{"formula": "V3Co2P (vanadium cobalt phosphide)", "sg": "Fd-3m, No. 227", "xc": "r2SCAN", "largest atomic magnetic moment [μ_B]": 1.02, "saturation magnetic polarisation J_s [T]": 0.81, "magnitude of the spin polarization at the Fermi level [%]": 95, "energy gain of the FM state over the most stable alternative spin configuration [meV per magnetic atom]": 20}